Calculated properties

* amorphous InGaZnO_x (In/Ga/Zn molar ratio 5/1/6), 36 Zn atoms, non-defective cell, melt-quench realization 1: r2SCAN meta-GGA (remark: not checked against measurements; a learned potential made the glass) initial-state contribution to the zinc 1s binding-energy shift, averaged over the 23 atoms bonded to 4 O and referenced to the average of all zinc atoms 0.03 eV, initial-state contribution to the zinc 1s binding-energy shift, averaged over the 11 atoms bonded to 5 O and referenced to the average of all zinc atoms -0.19 eV
* amorphous InGaZnO4 (cooled at 270 K/ps), 24 Zn atoms, defect-free, quenched sample 6: r2SCAN meta-GGA (remark: not checked against measurements; a learned potential made the glass) initial-state contribution to the zinc 1s binding-energy shift, averaged over the 19 atoms bonded to 4 O and referenced to the average of all zinc atoms -0.02 eV, initial-state contribution to the zinc 1s binding-energy shift, averaged over the 4 atoms bonded to 5 O and referenced to the average of all zinc atoms -0.08 eV
* amorphous InGaZnO_x (In/Ga/Zn molar ratio 1/3/2), 24 Zn atoms, non-defective cell, melt-quench realization 7: r2SCAN meta-GGA (remark: not checked against measurements; a learned potential made the glass) initial-state contribution to the zinc 1s binding-energy shift, averaged over the 21 atoms bonded to 4 O and referenced to the average of all zinc atoms 0.01 eV, initial-state contribution to the zinc 1s binding-energy shift, averaged over the 3 atoms bonded to 5 O and referenced to the average of all zinc atoms -0.09 eV
* amorphous InGaZnO_x (In/Ga/Zn molar ratio 3/1/2), 24 Zn atoms, non-defective cell, melt-quench realization 1: r2SCAN meta-GGA (remark: not checked against measurements; a learned potential made the glass) initial-state contribution to the zinc 1s binding-energy shift, averaged over the 21 atoms bonded to 4 O and referenced to the average of all zinc atoms 0.05 eV, initial-state contribution to the zinc 1s binding-energy shift, averaged over the 3 atoms bonded to 5 O and referenced to the average of all zinc atoms -0.34 eV